formula & symmetry & system & theory & remark & result \\
\hline
MoNi$_3$ & #194 & cobalt dopant on a molybdenum site (CoMo), 1 in 6 & DFT-r2SCAN & doubtful & net spin magnetisation per cell 2.682 μB \\
MoSSe & #156 & bismuth dopant on a selenium site (BiSe) (site 3 of 3), 1 in 12 & MS0 & doubtful: the moment doesn't fit the electron count, so bands are partly filled on this k-mesh & net spin magnetisation per cell 0.875 μB; maximum local spin moment 0.134 μB \\
Mg2CdZnS4 & I-42m & Bi substituting for Cd, 1 in 4 & rev-vdW-DF2 & doubtful & net spin magnetisation per cell 0.183 μB; maximum local spin moment 0.055 μB \\
SeS$_2$ & #1 & indium dopant on a selenium site (InSe) (site 1 of 2), 1 in 12 & DFT (LDA) & doubtful & net spin magnetisation per cell 0.489 μB; maximum local spin moment 0.049 μB \\
VTaO$_4$ & #109 & zirconium dopant on a tantalum site (Zr$_{\mathrm{Ta}}$), 1 in 6 & TASK & - & net spin magnetisation per cell 11 μB; maximum local spin moment 1.981 μB \\
pyrochlore La$_2$Sn$_2$O$_7$ & - & calcium dopant on a lanthanum site (CaLa), 1 in 8 & HISS & doubtful & net spin magnetisation per cell 1 μB \\
antiperovskite Sm$_3$InN & - & oxygen dopant on a nitrogen site (ON), 1 in 8 & DFT-HSE06 & - & net spin magnetisation per cell 129.3 μB; maximum local spin moment 5.210 μB \\
BaOsTeO$_6$ & #149 & neutral interstitial barium (Ba$_{\mathrm{i}}$), 27-atom cell & DFT-r2SCAN & - & net spin magnetisation per cell 4.002 μB; maximum local spin moment 1.472 μB \\
BaBF$_5$ & #31 & silicon dopant on a boron site (SiB), 1 in 4 & DFT-r2SCAN & - & net spin magnetisation per cell 1 μB; maximum local spin moment 0.159 μB \\
ZrMo$_2$O$_8$ & #12 & tantalum dopant on a molybdenum site (TaMo), 1 in 8 & DFT-HSE06 & - & net spin magnetisation per cell 1 μB; maximum local spin moment 0.819 μB \\
4H-ZnS & - & scandium dopant on a zinc site (ScZn) (site 2 of 2), 1 in 16 & DSH & doubtful & net spin magnetisation per cell 0.500 μB; maximum local spin moment 0.238 μB \\
Sc$_2$MnTiO$_6$ & #146 & copper dopant on a manganese site (CuMn), 1 in 4 & DFT-PBEsol & - & net spin magnetisation per cell 14 μB; maximum local spin moment 3.779 μB \\
Pd$_3$Zn$_2$O$_8$ & #12 & neutral zinc-on-palladium antisite (ZnPd) (site 1 of 2), 26-atom cell & DFT-r2SCAN & - & net spin magnetisation per cell 1.972 μB; maximum local spin moment 0.206 μB \\
ZrS$_3$ & #11 & aluminum dopant on a sulfur site (AlS) (site 2 of 3), 1 in 36 & DD-RSH-CAM & doubtful & net spin magnetisation per cell 1 μB \\
Sr$_3$AsSb & #59 & sulfur dopant on an arsenic site (SAs), 1 in 6 & DFT-PBEsol & doubtful: the moment doesn't fit the electron count, so bands are partly filled on this k-mesh & net spin magnetisation per cell 0.781 μB; maximum local spin moment 0.029 μB \\
ordered Sc$_{0.125}$In$_{0.375}$Al$_{0.5}$N & #156 & cadmium dopant on an aluminum site (CdAl) (site 2 of 4), 8.33% Cd & SCAN & doubtful & net spin magnetisation per cell 0.484 μB; maximum local spin moment 0.070 μB \\